Compound	Space group	expt.	Theory	Bandgap (r2SCAN, SOC included) [eV]
PtSe$_2$	Pnma	PtSe2 (1T, P-3m1): band gap = 0.62 eV (film, bilayer, scanning tunneling spectroscopy)	r2SCAN+SOC	0.00